We ran transition-state theory on r2SCAN+rVV10 on bis(ethylcyclopentadienyl)ruthenium adsorbed on a full inhibitor layer of butanethiol (bound by BuSH → C4H9S* + ½ H2; 6.1 per nm²) on bare Co(0001) surface (at a gas pressure of 10 Pa, in a 1.47 nm² simulation cell) (remark: not checked against measurements; with estimated vibrations) and found that its log10 of the equilibrium fractional coverage of the molecular (non-dissociated) precursor state at 250 °C, ignoring its reactions is -10.4.
We ran B3LYP-D4/C-PCM on the first intermediate along the pathway for aqueous Ga–P cleavage by HCl in GaP modeled as the Ga(OH)2(H2O)-PH2 cluster (3 further explicit waters, etchant at 1 mol/L, its parts already together, a path on which the metal first binds the new group; at this point: with the bond whole and a new group other than water on the metal) and found that its length of the Ga–P bond to the leaving group is 2.331 angstrom, its Ga–Cl distance to the incoming group is 2.245 angstrom and its angle between the newly bound group and the leaving group at the reaction center is 116 degrees.
We ran transition-state theory on ωB97M-V//r2SCAN+rVV10 on the reaction EtOH → OEt* + H* (by O-H scission; EtOH = ethanol) on a-Ta2O5 slab with 4.7 surface OH per nm² (at a gas pressure of 10 Pa, in a 1.27 nm² simulation cell) (remark: r2SCAN+rVV10 missed its lab check on sticking probabilities; a lower path may exist; one patch of a glass that a learned potential made; the slab has a lower form; with estimated vibrations) and found that its log10 of the first-order rate constant for reaction of the adsorbed species, in s⁻¹, at 250 °C is 5.1.
When cyclo[C(CO)CHCHCHCH]* → cyclo[C(C)CHCHCHCH]* + O* on Rh(211) is calculated with r2SCAN+rVV10//rev-vdW-DF2 (remark: not checked against measurements; the slab's lower magnetic state isn't used), the reaction energy relative to isolated adsorbed species, without coadsorbate interactions is -0.17 eV.